First-principles data

bare monoclinic HfO2(-111), ligand transfer O* + WOF4 → O-WOF3* + F*, which hands F to a top Hf atom (originally bonded to 6 O), 1.31 nm² cell; RPBE//r2SCAN+rVV10 (remark: not checked against measurements; a higher saddle may lie on the way; the saddle covers only part of the step; the saddle may be that of another motion); E(TS) − E(adsorbed state): 0.57 eV; transition-state energy relative to the separated reactants: -1.01 eV; reverse reaction barrier: 0.02 eV
amorphous InGaZnO_x (In/Ga/Zn molar ratio 2/2/1), O atom (neighbours Ga at 1.86 Å (which has 4 O), In at 2.10 Å (5 O), In at 2.13 Å (6 O)), quenched sample no. 5, free of defects, convolved with a 1 eV broadening function, energies calibrated on the observed peak of ZnO; r2SCAN with half a core hole (remark: not checked against measurements; a learned potential made the glass); oxygen K-edge photoabsorption cross section at peak 1 of 3: 0.87 Mb; peak absorption cross section at the oxygen K edge (2nd peak out of 3): 0.96 Mb; O K-edge XAS peak height (absolute cross section, 3rd of 3 peaks): 0.54 Mb
bare TiN(100), surface Ti atom (bonded to 5 N, and to Br of the adsorbate; level with the adsorbate-free surface's top heavy atom; one of 4 alike) beside intact adsorbed SiBr4, coverage 0.86 per nm²; r2SCAN ΔSCF on r2SCAN+rVV10 geometries (remark: its lab check passed, but had no case like this; partly dissociated, with a bond stretched by over 18%; its calibration, in a metal, may not carry over; at best metastable, as a reacted form is lower); binding energy of the Ti 2p3/2 photoemission line (zero at the Fermi level, calibrated using one measured line): 454.93 eV
4H-SiC, pair made of aluminum at the silicon position and a silicon antisite on the carbon site, on the quasi-cubic site of C and the quasi-cubic site of Si, net spin 1 μB at charge 0 and 0 μB at charge -1; HSE06 (remark: the pair isn't bound at some charges; such energies were too low in their lab check); photon energy of vertical emission on electron capture at charge 0, if radiative: 1.26 eV; E_opt (vertical), electron photoionization to the conduction band from charge -1: 2.10 eV; vertical emission energy for radiative capture of a hole by the defect in charge state -1: 1.04 eV; vertical absorption energy for exciting a valence band electron to the defect at charge 0: 1.88 eV
c-BN, pair made of oxygen at the nitrogen position and a boron vacancy, charge +1, spin 3/2, about C3v symmetry, nucleus: N with 4 B at 1.57 Å, 2.41 Å from the atom with the most spin, mean of 3 alike; DD-PBE0 on HSE06 geometries (remark: a state with opposed spins is lower; not HSE06's ground state); isotropic part of the nitrogen-14 hyperfine tensor: 2.76 MHz; axial part b of the ¹⁴N hyperfine interaction (A∥ = a_iso + 2b): 1.25 MHz; ¹⁴N nuclear quadrupole coupling constant: 0.43 MHz; net unpaired spin inside the atomic Voronoi polyhedron: 0.057 electrons
amorphous InGaZnO_x (In/Ga/Zn molar ratio 1/2/1), O atom (bonded to 1 In, 1 Ga and 2 Zn; 2.85 Å from the defect) at interstitial H (charge +1; as a hydroxyl; nearest metals Ga at 2.4 Å, Zn at 2.6 Å, Ga at 2.7 Å, Ga at 3.3 Å and In at 3.4 Å); HSE06 on r2SCAN geometries (remark: such values missed their lab check; a learned potential made the glass); ¹⁷O quadrupolar coupling constant C_Q: 3.13 MHz
ScAl7N8 (Cm), Li on Sc's site, an ordered alloy; DD-RSH-CAM (remark: a further charge may be stable); lower end of the stable charge-state range: -2 e
monoclinic HfO2 (P21/c) alloyed with La and V at 9.38% and 9.38% of the metal sites, respectively, cell and ions relaxed to zero stress, single Hf26La3V3O64 SQS cell; r2SCAN+rVV10; effective CN of O: 3.0; mean bond length around O: 2.079 Å
zinc-blende GaP (F-43m), Hf on Ga's site, charge -1, spin 1, about C3v symmetry, nucleus: Ga with 4 P at 2.34 to 2.37 Å, 3.91 Å from the atom with the most spin, mean of 3 alike; PBEsol on HSE06 geometries (remark: the isotropic part lacks core polarization); A_iso(⁶⁹Ga): 127 MHz; ⁶⁹Ga anisotropic hyperfine parameter b (A∥ = a + 2b): 0.95 MHz
wurtzite GaN (P6_3mc, hexagonal), ruthenium in an interstitial position, charge +1, spin 1/2, about Cs symmetry, nucleus: Ga with 4 N at 1.84 to 2.14 Å and 1 Ru at 2.28 Å, 2.28 Å from the atom with the most spin, mean of 2 alike; r2SCAN on HSE06 geometries (remark: this charge is never the stable one; the isotropic part lacks core polarization; in a test radical the isotropic part was over 25% off the all-electron value); A_iso(⁶⁹Ga): 1.77 MHz; ⁶⁹Ga anisotropic hyperfine parameter b (A∥ = a + 2b): 3.01 MHz
Co_3 on clean rutile TiO2(110), lowest-lying isomer found, unreacted with the support; r2SCAN+rVV10 (remark: this method missed its lab check; an atom lies within the surface; the lowest form lies wholly beneath the top layer; depends on the slab's thickness); average adatom–adatom binding energy per atom of the cluster, isolated-adatom reference (positive = attractive): -0.13 eV; ΔE for detaching one adatom to infinite separation on the surface: -0.16 eV; energy released per atom on forming the adsorbed cluster from free gas-phase atoms (positive if exothermic): 3.24 eV
substitutional K on the Ni site in amorphous Ni50Ta50, avg. over sites; RPBE on r2SCAN geometries (remark: not checked against measurements; a learned potential made the glass; only 2 sites gave a value); formation energy of the substitutional atom, bulk K and Ni references: 6.35 eV
Mo(N(CH3)2)4 adsorbed on Mo(321) precovered with 6.6 CO per nm², A = 1.67 nm²; optB88-vdW//rev-vdW-DF2 (remark: the same calculation in rev-vdW-DF2 missed its lab check on clean surfaces; the layer rearranges into a higher form than its reference, and a lower one may exist); E_ads (negative if bound): -3.15 eV
wurtzite ZnO (P63mc), Pt on Zn's site, charge -1, 1 unpaired electron, Pt relaxed off the site, no free-carrier scattering, 1e20 defects/cm³, averaged over directions; HSE06 (partly with r2SCAN force constants) + T-matrix and Boltzmann transport (remark: the same calculation in r2SCAN missed its lab check on dopants that give free carriers; the defect's scattering is probably a little low; leaves out scattering by the defect's spin or reorientation); LTC at 300 K with the defect modelled solely by changes in interatomic force constants: 30.2 W/(m K)
gas-phase formation of W(CH3S)F5 and HF from WF6 and CH3SH by protonolysis; transition-state theory with Eckart tunneling on ωB97M-V//ωB97X-D3(BJ) (remark: this method missed its lab check on rates); log10 of the high-pressure-limit rate constant (cm³ molecule⁻¹ s⁻¹) at 100 °C: -28.1; log10 of the high-pressure-limit rate constant (cm³ molecule⁻¹ s⁻¹) at 200 °C: -25.2; log10 of the high-pressure-limit rate constant (cm³ molecule⁻¹ s⁻¹) at 300 °C: -23.2; log10 of the high-pressure-limit rate constant (cm³ molecule⁻¹ s⁻¹) at 400 °C: -21.8
amorphous phosphosilicate with a 1:8 phosphorus-to-silicon atom ratio (represented by Si32P4O74), reaction Si-O + CH3OH → Si-OCH3 + H-O of one molecule with one Si-O bond, one 1.63 Å bond chosen for a low-energy saddle point, first coordination shell 4 O around the attacked Si and 1 P + 1 Si around the leaving O, whose bond angle is 155°; r2SCAN+rVV10 (remark: this method missed its lab check on reaction energies; the glass is a bond-switching model); overall reaction energy from the free gas molecule and guest-free glass to the product (negative if downhill): -0.43 eV
Al(CH3)3Cl* dissociation into Al(CH3)2Cl* and CH3* on Ni(111); RPBE//rev-vdW-DF2 (remark: this method puts whole depositions too far uphill; a bond is so stretched that an adsorbate may be little more than its pieces; a pose with a barely broken bond is lower); ΔE_rxn (species adsorbed separately): -0.33 eV
α-cristobalite SiO2(101) surface with 4.9 single silanol groups per nm², band of the O-H stretch of OH bonded to Ga and Hf (one mode per cell) at the reacting site after the step Hf-O-H* + GaMe3 → Hf-O-GaMe2* + CH4 (earlier: HfCl4 binds at O-H and loses Cl as HCl, then H2O replaces the grafted group's Cl with OH, releasing HCl (three times)), simulation cell of 1.6 nm²; rev-vdW-DF2 (remark: the product may have lower forms); average bond length for the stretching mode: 0.968 Å
the aqueous cleavage of the Mo-O bond of MoO2(OH)-OMoO2OH (a cluster model of MoO3) by water, 3 further explicit waters, in pure water, hydrolysis; PBE0-D3(BJ)/SMD//B3LYP-D4 (remark: this method missed its lab check; includes the metal's uptake of water; the metal may hold too few waters; forms with a further bridge, which can be much lower, were left out); complexation free energy at 25 °C (reactant complex minus separated reactants): -5.8 kJ mol⁻¹; ΔG(separated reactants → product complex) at 25 °C: 20.9 kJ mol⁻¹
theta-Al2O3, pair made of fluorine at the oxygen position and hydrogen in an interstitial position, charge +1, spin 1/2, on the O site with 3 Al at a mean 1.83 Å, about C1 symmetry, nucleus: H with 1 O at 1.44 Å, part of the defect and with the most spin; PBEsol on HSE06 geometries (remark: this charge is never the stable one); ¹H isotropic hyperfine coupling constant: 709 MHz; electron–nuclear dipolar coupling A_dip of ¹H (A∥ = A_iso + 2A_dip): 11.0 MHz; net unpaired spin inside the atomic Voronoi polyhedron: 0.470 electrons
SnO2(110) (rutile), hydroxylated, with 4.7 terminal OH/nm² and 4.7 bridging OH/nm², surface O atom (bonded to 2 Sn, and to Ga of the adsorbate; 0.7 Å below the adsorbate-free surface's top heavy atom; one of 2 alike) beside the adsorbed product of the step O-H* + O-GaEt2* → (O)2GaEt* + C2H6 (earlier: GaEt3 binds at O-H and loses Et as C2H6), θ = 0.78 nm⁻²; r2SCAN ΔSCF on r2SCAN+rVV10 geometries (remark: its lab check passed, but had no case like this; the product may have lower forms); binding energy E_b of the oxygen 1s level with respect to the vacuum level of the surface without adsorbates (calibrated to one measured line): 535.35 eV; ΔBE(O 1s) vs. the substrate peak: -0.65 eV; O 1s initial-state shift vs. the substrate line: -0.65 eV; screening component of the substrate-referenced oxygen 1s binding-energy shift: 0.00 eV
Ce-doped antipolar orthorhombic Pbca ZrO2 with 12.5% of the cation sites occupied by Ce, epitaxial constraint: polar phase (111), biaxial strain 0%, orientation of lowest energy for this phase, 1 SQS, Zr28Ce4O64; HSE06 on r2SCAN+rVV10 geometries (remark: not checked against measurements); calculated electronic band gap (counting any defect levels): 3.95 eV
ZrC (Fm-3m, cubic), nickel diffusion via vacancies, substitutional on the C site, paired with V_C; RPBE on r2SCAN geometries (remark: not checked against measurements; activation energies built on it missed their lab check); E_m (3D): 2.45 eV; E_saddle,max (solute hops) − E_min (solute–vacancy pair): 0.96 eV
Ruddlesden-Popper Sr5Ti4O13 with 1 La for Sr and 1 Al for Ti in 2 formula units, lowest arrangement found, stress-free, space group C2, the ideal Ruddlesden-Popper cell's axes a ≤ b; PBEsol on r2SCAN+rVV10 geometries (remark: not checked against measurements); avg. Ti Born effective charge (BEC, aa component): 6.89 e; mean Ti BEC along b: 6.78 e; mean Born effective charge Z*_cc of Ti: 6.02 e; avg. Al Born effective charge (BEC, aa component): 3.84 e; mean Al BEC along b: 3.89 e; mean Born effective charge Z*_cc of Al: 3.83 e
NiSi2 (fluorite, C1), Σ11 (113)[1-10] symmetric tilt GB, Ru on Si site, A = 0.72 nm² per solute; PBEsol (remark: not checked against measurements); solute binding energy at the most stable site relative to a substitutional site in bulk NiSi2, negative if bound: -0.72 eV
a-InGaO (In:Ga = 3:1), O atom (bonded to 2 In and 1 Ga; 3.75 Å from the defect) at an O vacancy (charge +2; the missing O was bonded to 3 In and 1 Ga; nearest metals In at 1.9 Å, In at 2.2 Å, Ga at 2.4 Å, In at 2.6 Å and In at 3.3 Å); r2SCAN (remark: not checked against measurements; a learned potential made the glass; without the cell's charged background, about 0.2 eV higher per unit of positive charge; with the core hole its sign may differ); initial-state oxygen 1s core-electron binding energy minus its mean value in the film without defects: 0.18 eV; initial-state O 1s core-level shift (CLS) from the same atom's binding energy in the pristine structure: 0.43 eV
V_O defect in the interface region of a-Al2O3 on a-SiO2, 6.1 Å into the amorphous SiO2 from interface 1, total charge 0, reaction: among the atoms of Si-Si + a free H atom, a step that forms Si-H; LC-ωPBE (remark: one path at one site in one model; not checked against measurements); E_initial (ref. neutral site + isolated H atom): 0.03 eV; E_FS relative to neutral site + free H atom: -3.48 eV
wurtzite AlN, pair made of hafnium at the aluminum position and hydrogen in an interstitial position, net charge 0 e; r2SCAN (remark: such values missed their lab check); average initial-state N 1s core-level shift (CLS, binding-energy scale) from pristine bulk for 2 atoms in the shell 2.0 Å from the defect center, lower in value of the shell's 2 environments: -0.03 eV; initial-state ΔE_B(N 1s) w.r.t. perfect crystal (one atom at r = 2.0 Å from defect center, higher-valued of 2 site types at this r): 0.24 eV; N 1s binding energy shift from the defect-free crystal in the initial-state approximation, for one atom 2.9 Å from the defect centre (lower value of 2 site types at this distance): -0.38 eV; average initial-state N 1s core-level shift (CLS, binding-energy scale) from pristine bulk for 2 atoms in the shell 2.9 Å from the defect center, higher in value of the shell's 2 environments: -0.14 eV; defect-induced change in the 1s binding energy of one nitrogen atom 3.0 Å from the center of the defect (initial-state model, relative to the perfect crystal): 0.03 eV; defect-induced change in the 1s binding energy of one nitrogen atom 3.4 Å from the center of the defect (initial-state model, relative to the perfect crystal): 0.44 eV
A-type La2O3, pair made of the oxygen self-interstitial and the oxygen self-interstitial, charge -1, spin 1/2, about C1 symmetry, nucleus: La with 7 O at 2.34 to 2.75 Å, 4.83 Å from the atom with the most spin; PBEsol on HSE06 geometries (remark: this charge is never the stable one; the isotropic part lacks core polarization); ¹³⁹La isotropic hyperfine coupling constant: 36.7 MHz; anisotropic HF constant b of ¹³⁹La (defined by A∥ = a + 2b): 10.7 MHz
hydroxylated bixbyite Y2O3(111), with 3.1 bridging OH per nm², after adsorbing 0.5 HCl per nm², 1.94 nm² cell; r2SCAN+rVV10 (remark: from a provisional projection); mean H-O ICOHP for added H bonded to 1 O: -9.36 eV; ICOBI bond index of the H–O bonds, averaged over added H with O coordination number 1: 0.82
the reaction CH3OH* → CH3O* + H* on Rh(211) precovered with 5.6 Cl per nm², 1.07 nm² cell; optB88-vdW//rev-vdW-DF2 (remark: the same calculation in rev-vdW-DF2 missed its lab check on clean surfaces' barriers; any barrier to entering the layer is left out); E_TS − E(gas-phase reactant): 0.15 eV
transition state of the first step in aqueous-phase Si-N cleavage of the SiCN model compound Si(OH)3-N(CH3)SiH3 by HF plus H3O⁺, 3 further explicit waters, etchant at 1 mol/L, its parts already together, associative path; at this point: Si-F forms and H transfer; ωB97M-V/SMD//B3LYP-D4; WBI of the Si–N bond to the leaving group: 0.49; IAO atomic charge at the Si centre: 1.88 e; IAO charge q(N) of the leaving atom: -0.80 e; Si-F Wiberg bond order (forming bond): 0.17